Computed values

Hf2Zr2Zn3 (space group I4/mmm, No. 139) by r2SCAN -> energy of formation -0.27 eV per atom
MgNi3Co2O8 (space group R-3m, No. 166) by r2SCAN -> largest atomic moment 2.73 μB, magnetisation 0.34 T, size of the spin polarisation at Fermi level 100 %
Ni(OH)2 (space group Pmn21, No. 31) by r2SCAN -> energy above competing phases 43 meV/atom
Y2FeC2 (space group Pnma, No. 62) by r2SCAN -> energy of formation -0.29 eV per atom
Li2ZrF6 (space group P-31m) by r2SCAN+rVV10 -> shear modulus 44 GPa, Young's modulus 109 GPa
GdPt4In (space group C2221, No. 20) by r2SCAN -> density 15.91 g/cm³, energy above competing phases -4 meV/atom, cohesive energy 5.74 eV/atom, states at Fermi level 0.49 per eV per atom
BeB2C2 (space group Pmmn, No. 59) by HSE06 -> calculated band gap 1.08 eV
LuUAs2 (space group R-3m) by r2SCAN -> net moment 0.00 μB per atom
MnPd3O4 (space group Pm-3n) by r2SCAN+U -> net moment 0.00 μB per atom
Cs2TlBiCl6 (space group Fm-3m, No. 225) by r2SCAN+rVV10 -> density 4.09 g/cm³, energy above competing phases 34 meV/atom, cohesive energy 3.14 eV/atom
CsMgPdF5 (space group Imma, No. 74) by r2SCAN+rVV10 -> bulk modulus 51 GPa
AgF3 (space group R-3c, No. 167) by r2SCAN -> largest atomic moment 0.61 μB, magnetisation 0.00 T, lead of parallel spins over the best other order -37.7 meV per magnetic atom
Tl2WSe4 (space group Pnma, No. 62) by HSE06 -> calculated least direct gap 2.16 eV
HgPd(CN)2 (space group Imm2) by r2SCAN+rVV10 -> volume 16.8 Å³ per atom
Cs2KFeF6 double perovskite, element: K by harmonic phonons (r2SCAN+U, with PBE+U's Born charges) -> root-mean-square displacement of K along one axis at 0 K by r2SCAN+U 0.0551 Å, root-mean-square displacement of K along one axis at 298 K by r2SCAN+U 0.109 Å
SrAlPbH (space group P3m1, No. 156) by HSE06 -> calculated least direct gap 1.05 eV, density 5.83 g/cm³